oP10-FeB4(001) slab, 4.5 Å film | r2SCAN (remark: doubtful: it includes the strain energy of another functional's geometry) | γ_surf 2.7 J/m^2
Sn4S7Se (P1), neutral Se-on-Sn antisite (site 4 of 4), 24-atom cell | HSE06@PBE | computed maximum gap around the Fermi energy 1.481 eV | computed energy gap between occupied and unoccupied states 1.481 eV
orthorhombic Al2Cu (Cmmm) | LDA | density of states within about 0.2 eV of the Fermi energy 0.343 states/eV per atom
InGaBi2 (P-4m2), (001) surface, 4.7 Å film | PBEsol (remark: doubtful: the k-mesh, or the interpolation on it, may be too coarse) | vacuum work function 4.4 eV
hcp Ti, neutral single vacancy, under +2.4% of biaxial strain in the (0001) plane, 36-atom cell, from the pure elements | SevenNet-0 (machine-learned potential) | formation enthalpy 1.6 eV; vs observed: Ti (P63/mmc): vacancy formation energy = 1.27 eV
trigonal SiGe3O8 (P3m1) | rigid-ion Morse (force field) (remark: doubtful: the cell and its end members may not have kept one structure) | excess enthalpy over a mechanical mixture of P63/mmc SiO2 and P63/mmc GeO2 10.47 meV per atom
monoclinic NiCoSi2(001) slab (P21), 4.4 Å film | PW91 | vacuum work function 4.6 eV
trigonal AlIn2Sb2As (P3m1), Cd-for-In substitution (next to 3 As and 1 Sb), 25% Cd | PBEsol | cell length a 4.382 Å | length of lattice vector c 10.96 Å | mean distance between the dopant and its 4 nearest neighbours 2.689 Å | relative change in mean atomic volume -0.804 %
rock-salt MgO | r2SCAN | computed direct gap Eg,dir 5.978 eV; vs observed: band gap = 7.7 eV (approximate)
WMoSe4, sheet | PBEsol | cell length a 3.242 Å | unit-cell parameter b 5.887 Å | nearest-neighbor distance averaged over all atoms 2.529 Å | thickness excluding van der Waals radii 3.742 Å | average nearest-neighbor distance around Se (CN = 3) 2.554 Å
NaBiSSe (R3m), (11-20) surface, 6.2 Å film | HSE06@PBE | computed band-gap energy 1.4 eV
trigonal GaBP2(11-20) slab (P3m1), 7.0 Å film | PBE (remark: doubtful: it includes the strain energy of another functional's geometry) | γ_surf 0.4 J/m^2